DFT results

At the r²SCAN level, barium replacing lanthanum in LaIrAl6 (No. 123) (substitution level 1/4) shows an energy of substitution of 1.2 eV.
At the PBEsol level, yttrium replacing calcium (16-fold site) in Ca3Au2Ga7 (No. 12) (substitution level 1/9) shows an energy of substitution of -0.5 eV.